[r2SCAN on HSE06 geometries] B1 MgO, Hf substituting for Mg (Hf_Mg), charge +1, spin 1/2, about D4h symmetry, nucleus: Mg with 6 O at 2.08 to 2.14 Å, 3.02 Å from the atom with the most spin, mean of 4 alike (remark: the isotropic part lacks core polarization): isotropic ²⁵Mg hyperfine coupling a = 0.63 MHz, axial ²⁵Mg hyperfine coupling b (A∥ = a + 2b) = -0.17 MHz
[r2SCAN on HSE06 geometries] θ-Al2O3 (C2/m), Mg on Al's site next to a vacancy of Al, charge -1, spin 3/2, on the Al site with 4 O at a mean 1.77 Å and the Al site with 6 O at a mean 1.93 Å, about Cs symmetry, nucleus: Mg with 6 O at 1.99 to 2.15 Å, part of the defect, 3.56 Å from the atom with the most spin (remark: the ground state is unsure; the isotropic part lacks core polarization): isotropic ²⁵Mg hyperfine coupling a = 0.29 MHz, axial ²⁵Mg hyperfine coupling b (A∥ = a + 2b) = -0.06 MHz